cesium gallium antimonide CsGa3Sb4 [C222, orthorhombic], (010) surface
functional: r2SCAN+rVV10
remark: may be polar
surface energy σ: 0.7 J/m^2

cobalt aluminum germanide Co2AlGe2 [P2/m, monoclinic]
functional: r2SCAN+rVV10
calculated electronic band gap: 0.0 eV